First-principles data

According to HSE06 on r2SCAN geometries, an In atom (bonded to 6 O; 3.74 Å from the defect) at an O vacancy holding one H (charge -1; as H on metal; the missing O was bonded to 2 In, 1 Ga and 1 Zn; nearest metals Ga at 2.1 Å, In at 2.1 Å, Zn at 2.5 Å, In at 2.5 Å and In at 3.6 Å) in amorphous InGaZnO_x (In/Ga/Zn molar ratio 3/2/1) (remark: such values missed their lab check, which had only other elements; a learned potential made the glass; metals trap two of the electrons, and in HSE06 such forms are almost never as stable as charge +1; includes a lasting rearrangement of the glass; the sign means little, as η is near 1) has a ¹¹⁵In quadrupolar coupling constant C_Q of 151 MHz.